First-principles data

r²SCAN gives monoclinic Cu2NiPbO4 (P2/m, monoclinic) (remark: not the ground state) a volume of 13.0 Å³/atom.
GGA-PBEsol gives monoclinic Sc2InGaN4 (Cm, monoclinic) a formation energy of -1.00 eV/atom.
r²SCAN predicts that orthorhombic Zn2PtO4 (Cmmm, orthorhombic) (remark: doubtful) has a hole mass (harmonic mean over directions) of 1.018 m_e.
GGA-PBEsol predicts that LaBr2I (Cmcm) has a static dielectric constant of 9.7.